Simulation summary

the gas-phase dissociative electron attachment e⁻ + TaEtCl4 → TaEtCl3 + Cl⁻ by r2SCAN-D4//ωB97X-D3(BJ) (remark: not checked against measurements) => thermodynamic threshold (T = 0 K) 0.41 eV
ZnO in the flat-layer P6_3/mmc-type hexagonal structure (planarity imposed), 33.3% of cation sites occupied by Mg, in-plane cell vectors of the wurtzite phase's (0001) plane scaled by +3% biaxial strain, one special quasi-random Zn32Mg16O48 cell by LDA (remark: the same calculation in HSE06 missed its lab check) => calculated band gap (counting any defect levels) 1.80 eV
isolated neutral B–V atom pair, lowest-energy electronic state found by scalar-relativistic r2SCAN => gap from the lowest to the next electron configuration found with the atoms 1.3 Å apart 0.70 eV, gap from the lowest to the next electron configuration found with the atoms 1.4 Å apart 0.79 eV, gap from the lowest to the next electron configuration found with the atoms 1.5 Å apart 0.55 eV, gap from the lowest to the next electron configuration found with the atoms 1.6 Å apart 0.03 eV
4H-SiC(0001), with one OH on each top Si atom, N atom (in C8H25HfN4; bonded to 2 C and Hf) of reacted Hf(NMe2)4 (turned into C8H25HfN4 (with H from the slab, on O)), coverage 1.02 per nm² by r2SCAN ΔSCF on r2SCAN+rVV10 geometries (remark: its lab check passed, but had no case like this; an idealized termination; other products may be lower) => N 1s binding energy (referenced to the vacuum level of the adsorbate-free surface, calibrated to one measured line) 402.29 eV
IGZO (InGaZnO4) (P2/m), O_i, spin-1/2 centre with charge -1 and pseudo-Cs symmetry, Ga/Zn row-ordered structure by DD-PBE0 on HSE06 geometries (remark: this charge is never the stable one; the state is in doubt) => spin population summed over all Ga atoms -0.01 electrons, spin population summed over all In atoms 0.00 electrons, spin population summed over all O atoms 1.02 electrons, spin population summed over all Zn atoms -0.01 electrons
F/α-Al2O3(1-102) (bare surface), adsorbate loading of 0.82 per nm² by rev-vdW-DF2//r2SCAN+rVV10 (remark: not checked against measurements; the gap nearly closes, so it's sensitive to the cell and method) => binding energy to the surface (negative if bound) -3.24 eV, adsorption energy relative to ½ F2 -2.07 eV
rutile TiO2 (P42/mnm), Al on Ti's site next to a vacancy of O, charge 0, spin 1/2, about C1 symmetry, nucleus: Ti with 6 O at 1.86 to 2.04 Å, 2.8 Å from the atom with the most spin by PBEsol on HSE06 geometries (remark: hardly checked against measurements for such a metal; the orbital term is left out, and may be large) => ⁴⁷Ti anisotropic hyperfine coupling b (A∥ = a + 2b) 3.01 MHz
aqueous-phase Ge-O bond scission by HBr in the SiGe oxide model cluster Ge(OH)3-OSiH3, microsolvated by 3 additional H2O, c(preassociated etchant) = 1 mol/L, associative path by ωB97M-V/C-PCM//B3LYP-D4 (remark: this method missed its lab check; the change with temperature is unreliable) => log10 of the Eyring rate constant per bond (s⁻¹) at 80 °C and 1 M preassociated etchant 5.6
hydroxylated α-cristobalite SiO2(101) (single silanols, 4.9 OH/nm²), gain peak (mostly the C-N stretch of N bonded to C and Mo) in the infrared difference spectrum (after less before, reacting groups only, field normal to the surface, 20 cm-1 line width) of the step O-H* + Mo(NtBu)2(NMe2)2 → O-Mo(NtBu)2(NMe2)* + HNMe2, in-plane cell area of 1.6 nm² by r2SCAN+rVV10 (remark: not checked against measurements; the product may have lower forms) => integrated absorption intensity A gained per cell, as for one IR line of equal height 9.7 km/mol
W occupying Si sites at the coincidence-lattice interface of tetragonal WSi2(110) against Ta-terminated TaN(0001) (WC structure), Γ = 1/0.71 nm⁻² (antisite atoms), 4:9 surface-cell registry, azimuthal rotation 0.2°, TaN strained 3.1% and 2.3% by r²SCAN (remark: not checked against measurements; an idealized interface, with no sites tried inside the TaN) => min E_seg vs. substitutional solute in bulk WSi2 (E_seg < 0: segregation favored) -3.15 eV
(111) face of silicon with one chlorine atom bonded to each outermost atom, recoil ejection of SiCl from the surface, kick 50° from the outward normal at a random open azimuth to the group SiCl as a whole, which has 3 Si-Si bonds to the surface and whose Si lies 2.06 Å below the highest atom, 1.15 nm² cell at 0 K by r²SCAN (remark: this method missed its lab check on differences between elements' cohesive energies) => ΔE for removal of neutral SiCl to infinity (all atoms frozen) 6.14 eV
Mg-doped antipolar orthorhombic Pbca Hf0.5Zr0.5O2 with 3.12% Mg on the cation sites and 1.56% charge-compensating O vacancies on the O sites, Zr16Hf15MgO63 SQS supercell, one configuration, matched to the polar phase's (111) plane at 0% biaxial strain, own lowest-energy orientation by r2SCAN+rVV10 => crystal volume per cation-sublattice site 33.43 Å³, in-plane film stress, averaged over the two in-plane directions (tensile > 0) 1.5 GPa